Calculated properties

With DFT (LDA), we obtain for SrLuAgSe<sub>3</sub> in Cmcm, No. 63 a formation energy from the elements of -1.49 eV per atom.

With DFT-PBEsol, we obtain for Hf<sub>3</sub>ZrN<sub>4</sub> in Cmmm, No. 65 a formation energy from the elements of -1.89 eV per atom.